Simulation summary

Al₇As₃Bi₄ in #160; HSE06 (remark: doubtful: it includes the strain energy of another functional's geometry); heat of formation: -0.22 eV per atom